Computed values

Formula	Theory	Result
film of B1 LiF(100) on SiO2(100) (P41212)	r2SCAN+rVV10	shortest interatomic distance across the interface 1.64 angstrom
film of fcc Cu(111) on C-type Lu2Si2O7(110)	r2SCAN+rVV10	shortest interatomic distance across the interface 2.10 angstrom; interfacial dipole energy 0.948 eV
film of cubic LuPd(100) on cubic LiCl(100)	r2SCAN+rVV10	shortest interatomic distance across the interface 2.65 angstrom; interfacial dipole energy 1.33 eV
film of hexagonal Hf(0001) on hexagonal Li3P(0001)	r2SCAN+rVV10	shortest interatomic distance across the interface 2.67 angstrom; interfacial dipole energy 2.83 eV
film of rhombohedral PtTe(0001) on 4H-CdBr2(0001)	r2SCAN+rVV10	shortest interatomic distance across the interface 3.87 angstrom; interfacial dipole energy 0.124 eV
film of 3C-Ag(111) on skutterudite CoSb3(110)	r2SCAN+rVV10	shortest interatomic distance across the interface 2.51 angstrom
Fm-3m NdSb(100) on Pm-3m BaSnO3(100)	r2SCAN+rVV10	shortest interatomic distance across the interface 2.37 angstrom; interfacial dipole energy -0.115 eV
film of orthorhombic AuSn4(110) on B1 MgO(100), fit 2	r2SCAN+rVV10	shortest interatomic distance across the interface 2.49 angstrom; interfacial dipole energy 1.26 eV
film of tetragonal Nb3Si2(100) on hexagonal AlN(10-10)	r2SCAN+rVV10	shortest interatomic distance across the interface 1.94 angstrom; interfacial dipole energy -0.197 eV
P-3m1 TiTe2(0001) on P-3m1 Mg3Sb2(0001)	r2SCAN+rVV10	shortest interatomic distance across the interface 2.88 angstrom; interfacial dipole energy 1.26 eV
film of rhombohedral Ti5Al2C3(0001) on hexagonal AlN(0001)B, fit 2	r2SCAN+rVV10	shortest interatomic distance across the interface 2.34 angstrom; interfacial dipole energy 1.26 eV
film of cubic YH2(111) on cubic Ge(111)	r2SCAN+rVV10	shortest interatomic distance across the interface 2.68 angstrom; interfacial dipole energy -1.72 eV
Fm-3m Pt(100) on Cm B4C(010)	r2SCAN+rVV10	shortest interatomic distance across the interface 1.99 angstrom
film of rhombohedral HgIn(11-20) on B3 AlSb(111)B, fit 3	r2SCAN+rVV10	shortest interatomic distance across the interface 2.62 angstrom; interfacial dipole energy -0.513 eV
film of monoclinic MoTe2(001) on cubic ZrO2(111)	r2SCAN+rVV10	shortest interatomic distance across the interface 3.26 angstrom; interfacial dipole energy -0.430 eV
Pm-3m ScRh3(100) on Fm-3m CaO(100)	r2SCAN+rVV10	shortest interatomic distance across the interface 2.29 angstrom; interfacial dipole energy 2.35 eV